Calculated properties

ordered InAl0.75Ga0.25O3 in #146 / PBE+D3 (remark: doubtful: it includes the strain energy of another functional's geometry) / energy relative to the composition-weighted average of InAlO3 and InGaO3 in their R3c forms: 3.998 meV atom⁻¹
In4AlGa3O12 in R3 / HSE06 (remark: doubtful: it includes the strain energy of another functional's geometry) / energy relative to the composition-weighted average of InAlO3 and InGaO3 in their R3c forms: 3.465 meV atom⁻¹